Crystal	Case	Functional	Remark	Result
shorted capacitor of tetragonal (P4mm) PbZr0.5Ti0.5O3 (001) between Ru(0001) electrodes	11 cation planes thick, ending in PbO, ordered alloy, hcp Ru strained to fit the film, single domain, at the interface that the polarization points away from	r²SCAN+rVV10	not checked against measurements; an interface reacted	interfacial separation (outermost film cations to first electrode plane) 2.65 Å; interface-plane rumpling on the electrode side 0.20 Å; net Bader charge on the half of the electrode adjacent to the interface 2.59 e/nm²; average net charge on the film's outermost oxygen atoms from Bader analysis -1.09 e; height of the film's outermost O atom relative to its last cation plane 1.28 Å
polar orthorhombic Hf0.5Zr0.5O2(001) thin film (space group Pca2_1) with silicon-terminated CoSi2(001) top and bottom electrodes shorted together	8 cation planes thick, ordered alloy, fluorite-type CoSi2 strained to fit the film, abrupt single-domain model, polarization counted from cubic fluorite, with 1/2 O added for each outermost cation at its top interface, polarized toward the top interface, at the interface that the polarization points toward	r²SCAN+rVV10	not checked against measurements; the electrode is strained by up to 5.1%	interfacial separation (outermost film cations to first electrode plane) 2.58 Å; interface-plane rumpling on the electrode side 0.24 Å; net Bader charge on the half of the electrode adjacent to the interface 5.93 e/nm²; average net charge on the film's outermost oxygen atoms from Bader analysis -1.48 e; height of the film's outermost O atom relative to its last cation plane 1.05 Å
a shorted capacitor of polar (Pca21) Hf0.5Zr0.5O2 (001) between W(110) electrodes	8 cation planes thick, ordered alloy, bcc W strained to fit the film, single domain, polarization counted from cubic fluorite, with Ga in place of all the outermost cations and 1/2 O removed for each outermost cation at its top interface, polarized toward the top interface, at the interface that the polarization points away from	r²SCAN+rVV10	not checked against measurements; an interface reacted	interfacial separation (outermost film cations to first electrode plane) 2.80 Å; interface-plane rumpling on the electrode side 0.25 Å; net Bader charge on the half of the electrode adjacent to the interface 3.26 e/nm²; average net charge on the film's outermost oxygen atoms from Bader analysis -1.26 e; height of the film's outermost O atom relative to its last cation plane 1.48 Å
ferroelectric o-phase (Pca21) Hf0.5Zr0.5O2 (001) layer between two grounded Ti-terminated TiN (111) contacts	8 cation planes thick, ordered alloy, rock-salt TiN strained to fit the film, abrupt single-domain model, polarization counted from cubic fluorite, with Sc in place of all the outermost cations and 1/2 O removed for each outermost cation at its top interface, polarized away from the top interface, at the interface that the polarization points toward	r²SCAN+rVV10	not checked against measurements; the film became distorted at an interface; the film reconstructed here	interfacial separation (outermost film cations to first electrode plane) 2.65 Å; interface-plane rumpling on the electrode side 0.17 Å; net Bader charge on the half of the electrode adjacent to the interface 5.91 e/nm²; average net charge on the film's outermost oxygen atoms from Bader analysis -1.41 e; height of the film's outermost O atom relative to its last cation plane 1.56 Å
a shorted capacitor of monoclinic (P21/c) Hf0.5Zr0.5O2 (001) between Ta-ended TaN(111) electrodes	8 cation planes thick, ordered alloy, clamped to the polar phase's lattice, twofold axis a along the polar phase's long axis, rock-salt TaN strained to fit the film, abrupt single-domain model, at the wider of its two interfaces	r²SCAN+rVV10	not checked against measurements; the film reconstructed here	interfacial separation (outermost film cations to first electrode plane) 2.60 Å; interface-plane rumpling on the electrode side 0.44 Å; net Bader charge on the half of the electrode adjacent to the interface 3.79 e/nm²; average net charge on the film's outermost oxygen atoms from Bader analysis -1.34 e; height of the film's outermost O atom relative to its last cation plane 1.39 Å
w-Al0.86B0.14N(0001) capacitor (Ta(111) electrodes, shorted, V = 0)	8 cation planes thick, ordered alloy with zigzag chains of the rarer cation, bcc Ta strained to fit the film, single domain, at the interface that the polarization points toward	r²SCAN+rVV10	not checked against measurements; an electrode reconstructed; an interface reacted	interfacial separation (outermost film cations to first electrode plane) 2.01 Å; interface-plane rumpling on the electrode side 0.04 Å; net Bader charge on the half of the electrode adjacent to the interface -0.91 e/nm²; average net charge on the film's outermost nitrogen atoms from Bader analysis -2.37 e; height of the film's outermost N atom relative to its last cation plane -0.24 Å
a shorted capacitor of polar (Pca21) Hf0.5Zr0.5O2 (111) between Ir(111) electrodes	6 cation planes thick, ordered alloy, fcc Ir strained to fit the film, abrupt single-domain model, polarization counted from cubic fluorite, with 1/2 F added for each outermost cation at its top interface, polarized away from the top interface, at the interface that the polarization points away from	r²SCAN+rVV10	not checked against measurements	interfacial separation (outermost film cations to first electrode plane) 3.53 Å; interface-plane rumpling on the electrode side 0.21 Å; net Bader charge on the half of the electrode adjacent to the interface 2.89 e/nm²; average net charge on the film's outermost fluorine atoms from Bader analysis -0.78 e; average net charge on the film's outermost oxygen atoms from Bader analysis -1.13 e; height of the film's outermost F atom relative to its last cation plane 1.24 Å
tetragonal (P4mm) BaTiO3(001) sandwiched between short-circuited Pt(001) electrodes	17 cation planes thick, ending in BaO, fcc Pt strained to fit the film, abrupt single-domain model, with Sr in place of all the outermost cations at its top interface, polarized toward the top interface, at the interface that the polarization points away from	r²SCAN+rVV10	not checked against measurements	interfacial separation (outermost film cations to first electrode plane) 2.65 Å; interface-plane rumpling on the electrode side 0.46 Å; net Bader charge on the half of the electrode adjacent to the interface -0.10 e/nm²; average net charge on the film's outermost oxygen atoms from Bader analysis -1.18 e; height of the film's outermost O atom relative to its last cation plane 0.31 Å
a shorted capacitor of wurtzite Zn0.67Mg0.33O (0001) between Zr-ended ZrN(111) electrodes	8 cation planes thick, ordered alloy with zigzag chains of the rarer cation, rock-salt ZrN strained to fit the film, single domain, at the interface that the polarization points away from	r²SCAN+rVV10	not checked against measurements; an interface reacted	interfacial separation (outermost film cations to first electrode plane) 3.22 Å; interface-plane rumpling on the electrode side 0.02 Å; net Bader charge on the half of the electrode adjacent to the interface 13.02 e/nm²; average net charge on the film's outermost oxygen atoms from Bader analysis -1.42 e; height of the film's outermost O atom relative to its last cation plane 2.15 Å
zero-bias junction of w-Al0.67Sc0.33N(0001) with Ti-terminated TiN(111) on both sides	8 cation planes thick, ordered alloy with zigzag chains of the rarer cation, rock-salt TiN strained to fit the film, abrupt single-domain model, with Pt in place of the metal of the electrode's first plane at its top interface, polarized away from the top interface, at the interface that the polarization points toward	r²SCAN+rVV10	not checked against measurements; the electrode is strained by up to 5.6%; an electrode reconstructed	interfacial separation (outermost film cations to first electrode plane) 2.60 Å; interface-plane rumpling on the electrode side 0.22 Å; net Bader charge on the half of the electrode adjacent to the interface 0.49 e/nm²; average net charge on the film's outermost nitrogen atoms from Bader analysis -2.23 e; height of the film's outermost N atom relative to its last cation plane -0.49 Å
tetragonal (P4mm) PbTiO3(001) sandwiched between short-circuited Au(001) electrodes	16 cation planes thick, ending in TiO2 below and PbO above, fcc Au strained to fit the film, abrupt single-domain model, polarized toward the top interface, at the interface that the polarization points away from	r²SCAN+rVV10	not checked against measurements; the electrode is strained by up to 5.7%	interfacial separation (outermost film cations to first electrode plane) 2.56 Å; interface-plane rumpling on the electrode side 0.00 Å; net Bader charge on the half of the electrode adjacent to the interface 1.70 e/nm²; average net charge on the film's outermost oxygen atoms from Bader analysis -1.15 e; height of the film's outermost O atom relative to its last cation plane 0.31 Å
tetragonal (P4mm) PbZr0.5Ti0.5O3(001) sandwiched between short-circuited V(001) electrodes	16 cation planes thick, ending in (Zr,Ti)O2 below and PbO above, ordered alloy, bcc V strained to fit the film, single domain, polarized toward the top interface, at the interface that the polarization points toward	r²SCAN+rVV10	not checked against measurements; the electrode is strained by up to 5.3%	interfacial separation (outermost film cations to first electrode plane) 2.39 Å; interface-plane rumpling on the electrode side 0.71 Å; net Bader charge on the half of the electrode adjacent to the interface 2.11 e/nm²; average net charge on the film's outermost oxygen atoms from Bader analysis -1.23 e; height of the film's outermost O atom relative to its last cation plane -0.04 Å